PBEsol+DMFT run on Co2PdNi2 in I4/mmm finished: largest lasting magnetic moment of any d shell in the paramagnetic regime = 1.402 μB, largest instantaneous d-shell moment m_inst = 1.800 μB, quasiparticle mass enhancement 1/Z = 3.308
PBEsol+DMFT run on Nb2MoGa2 in P4/mbm finished: largest lasting magnetic moment of any d shell in the paramagnetic regime = 0.096 μB, largest instantaneous d-shell moment m_inst = 1.775 μB, quasiparticle mass enhancement 1/Z = 1.113
PBEsol+DMFT run on CoPt3Ni3 in Imm2 finished: largest lasting magnetic moment of any d shell in the paramagnetic regime = 1.482 μB, largest instantaneous d-shell moment m_inst = 1.865 μB, quasiparticle mass enhancement 1/Z = 2.536
PBEsol+DMFT run on CrRh2Sn in I4/mmm, V_Sn⁰ center, 32-atom supercell finished: largest lasting magnetic moment of any d shell in the paramagnetic regime = 3.494 μB, largest instantaneous d-shell moment m_inst = 3.737 μB
PBEsol+DMFT run on Zr2CoRuSi2 in C2/m finished: largest lasting magnetic moment of any d shell in the paramagnetic regime = 0.095 μB, largest instantaneous d-shell moment m_inst = 1.468 μB, quasiparticle mass enhancement 1/Z = 1.120
PBEsol+DMFT run on Ni8Au in I4/mmm finished: largest lasting magnetic moment of any d shell in the paramagnetic regime = 0.352 μB, largest instantaneous d-shell moment m_inst = 1.038 μB
PBEsol+DMFT run on CoNi2Cu2 in P-3m1 finished: largest lasting magnetic moment of any d shell in the paramagnetic regime = 0.976 μB, largest instantaneous d-shell moment m_inst = 1.658 μB
PBEsol+DMFT run on Pt4NiAu in P4/mmm finished: largest lasting magnetic moment of any d shell in the paramagnetic regime = 0.378 μB, largest instantaneous d-shell moment m_inst = 1.062 μB
PBEsol+DMFT run on Ru3Co5Si8 in R3, neutral Ru-on-Co antisite (next to 7 Si), 32-atom cell finished: largest lasting magnetic moment of any d shell in the paramagnetic regime = 0.313 μB, largest instantaneous d-shell moment m_inst = 1.401 μB
PBEsol+DMFT run on CrTiZrN3 in I4mm finished: largest lasting magnetic moment of any d shell in the paramagnetic regime = 2.610 μB, largest instantaneous d-shell moment m_inst = 2.986 μB
PBEsol+DMFT run on MnFe2Ni in P3m1, (11-20) surface plane, 3.7 Å thick layer finished: largest lasting magnetic moment of any d shell in the paramagnetic regime = 4.012 μB, largest instantaneous d-shell moment m_inst = 4.075 μB
PBEsol+DMFT run on NiSnTe4 in P2/m, V_Sn⁰ center, 24-atom supercell finished: largest lasting magnetic moment of any d shell in the paramagnetic regime = 0.070 μB, largest instantaneous d-shell moment m_inst = 1.013 μB
PBEsol+DMFT run on wurtzite InN, Mn_In center, Mn doping level: 6.25% finished: largest lasting magnetic moment of any d shell in the paramagnetic regime = 3.825 μB, largest instantaneous d-shell moment m_inst = 3.951 μB
PBEsol+DMFT run on CuMn2S4 in I41/amd, Co_Mn center, sublattice concentration 1/8 finished: largest lasting magnetic moment of any d shell in the paramagnetic regime = 3.373 μB, largest instantaneous d-shell moment m_inst = 3.584 μB
PBEsol+DMFT run on CuAl2-type FeSn2, Na_Fe center, sublattice concentration 1/8 (remark: not the ground state) finished: largest lasting magnetic moment of any d shell in the paramagnetic regime = 2.028 μB, largest instantaneous d-shell moment m_inst = 2.443 μB
PBEsol+DMFT run on MgVO3 in Cmcm finished: largest lasting magnetic moment of any d shell in the paramagnetic regime = 1.014 μB, largest instantaneous d-shell moment m_inst = 1.586 μB
PBEsol+DMFT run on NiPtBi2O8 in P2/m finished: largest lasting magnetic moment of any d shell in the paramagnetic regime = 1.755 μB, largest instantaneous d-shell moment m_inst = 1.835 μB
PBEsol+DMFT run on SrCu3O4 in P4/mmm finished: largest lasting magnetic moment of any d shell in the paramagnetic regime = 0.812 μB, largest instantaneous d-shell moment m_inst = 0.929 μB
PBEsol+DMFT run on CrCo5Al4 in P4/mmm finished: largest lasting magnetic moment of any d shell in the paramagnetic regime = 1.779 μB, largest instantaneous d-shell moment m_inst = 2.586 μB
PBEsol+DMFT run on Fe2Co3 in I4/mmm, V_Fe⁰ center, 25-atom supercell finished: largest lasting magnetic moment of any d shell in the paramagnetic regime = 2.322 μB, largest instantaneous d-shell moment m_inst = 2.628 μB
PBEsol+DMFT run on Co3Ni4 in I4/mmm, Zn substituting for Co (next to 4 Co and 8 Ni), 6.67% Zn finished: largest lasting magnetic moment of any d shell in the paramagnetic regime = 1.062 μB, largest instantaneous d-shell moment m_inst = 1.673 μB
PBEsol+DMFT run on CuP2O4H4 in P21/c finished: largest lasting magnetic moment of any d shell in the paramagnetic regime = 0.927 μB, largest instantaneous d-shell moment m_inst = 0.970 μB
PBEsol+DMFT run on CoPd2 in C2/m, (001) surface, 17.8 Å film finished: largest lasting magnetic moment of any d shell in the paramagnetic regime = 1.787 μB, largest instantaneous d-shell moment m_inst = 1.977 μB
PBEsol+DMFT run on ZrRuAl in Cmcm finished: largest lasting magnetic moment of any d shell in the paramagnetic regime = 0.045 μB, largest instantaneous d-shell moment m_inst = 1.466 μB